Simulation summary

At the PBEsol level, Ti2PtPd [P4/mmm] shows a ρ0λ averaged over transport directions of 6.497 10⁻¹⁶ Ω m², a resistivity–mean free path product in the basal plane of 6.782 10⁻¹⁶ Ω m², a ρ0 × λ (∥ c) of 5.992 10⁻¹⁶ Ω m², a Poisson's ratio (Voigt–Reuss–Hill average) of 0.323, an aggregate compressional wave velocity VP of 5.229 km/s and a polycrystalline shear wave velocity of 2.673 km/s.
According to PBEsol, VAlC2 [#156] has a ρ0λ averaged over transport directions of 14.28 10⁻¹⁶ Ω m², a resistivity–mean free path product in the basal plane of 15.39 10⁻¹⁶ Ω m², a ρ0 × λ (∥ c) of 12.47 10⁻¹⁶ Ω m², a Poisson's ratio (Voigt–Reuss–Hill average) of 0.332, an aggregate compressional wave velocity VP of 8.445 km/s and a polycrystalline shear wave velocity of 4.236 km/s.
According to PBEsol, SrNiSi2 [R3m] has a ρ0λ averaged over transport directions of 22.18 10⁻¹⁶ Ω m², a resistivity–mean free path product in the basal plane of 17.58 10⁻¹⁶ Ω m², a ρ0 × λ (∥ c) of 46.47 10⁻¹⁶ Ω m², a Poisson's ratio (Voigt–Reuss–Hill average) of 0.278, an aggregate compressional wave velocity VP of 5.684 km/s and a polycrystalline shear wave velocity of 3.154 km/s.
At the PBEsol level, Mo2RuNi [#123] shows a ρ0λ averaged over transport directions of 7.209 10⁻¹⁶ Ω m², a resistivity–mean free path product in the basal plane of 7.376 10⁻¹⁶ Ω m², a ρ0 × λ (∥ c) of 6.897 10⁻¹⁶ Ω m², a Poisson's ratio (Voigt–Reuss–Hill average) of 0.303, an aggregate compressional wave velocity VP of 6.518 km/s and a polycrystalline shear wave velocity of 3.468 km/s.